[r2SCAN-L] Al2 Ba1 Cu2 Mg1 [No. 164]: formation energy = -0.23 eV per atom
[PBEsol] InGaAl4P2Sb4 [Cm]: volume = 26.7 Å³ per atom
[WC] Rb4CdP2 [R-3m] (remark: doubtful: it includes the strain energy of another functional's geometry): formation energy = -0.32 eV per atom
[PBEsol] AlSiP [R3m], +2.25% biaxial strain in the (11-20) plane: energy relative to the unstrained cell = 11.60 meV/atom, mean in-plane stress, positive in tension = 3.989 GPa
[PET-OMAD-S (machine-learned potential)] Al3 Nb1 Pt2 [No. 123]: elastic constant C44 = 88.83 GPa, Poisson's ratio (Hill average) = 0.354, longitudinal speed of sound in a polycrystal = 4.846 km/s, transverse speed of sound in a polycrystal = 2.304 km/s, elastic Debye temperature = 313.1 K
[MACE-MPA-0 (machine-learned potential)] Fe4 Mg1 Zr1 [No. 216]: lowest optical phonon at the zone centre (negative if imaginary) = 152.0 cm⁻¹
[RS-DDH] Br1 H1 O1 Th1 [No. 166], constrained to the ThOHCl lattice: computed band gap = 4.77 eV
[HSE06] N1 O3 Sr2 Ta1 [No. 63]: computed band gap = 1.97 eV
[PBEsol] Ag1 W2 [No. 69]: density of states within about 0.2 eV of the Fermi level = 0.694 states/eV per atom, mean Fermi velocity = 5.184 10⁵ m/s
[PBEsol] O8 Sb1 V2 Y1 [No. 3]: bulk modulus = 51 GPa
[r2SCAN] ordered In0.5Ga0.5S [No. 11], (010) plane strained biaxially by +1.6%: energy relative to the unstrained cell = 1.635 meV/atom, mean in-plane stress, positive in tension = 0.559 GPa
[r2SCAN+rVV10] Ga3 Sc1 Se2 Te4 [No. 160]: density of states within about 0.2 eV of the Fermi level = 0.309 states/eV per atom
[PBEsol] ordered CdGe0.5Si0.5As2 [No. 121]: computed band gap = 0.00 eV
[MS-B86bl] Cu3Te2 [R32]: density of states within about 0.2 eV of the Fermi level = 0.643 states/eV per atom
[PET-MAD-S 1.6 (machine-learned potential)] ordered Zn0.2Cd0.8S0.2Se0.8 [No. 44]: formation energy = -0.79 eV per atom
[PBEsol] Ca1 In1 Mg1 Sc1 [No. 216]: elastic constant C44 = 49.43 GPa, Drude plasma energy (mean over directions) = 2.445 eV, resistivity times mean free path, ρλ (mean over directions) = 27.27 10⁻¹⁶ Ω m², Poisson's ratio (Hill average) = 0.234, longitudinal speed of sound in a polycrystal = 4.827 km/s, transverse speed of sound in a polycrystal = 2.843 km/s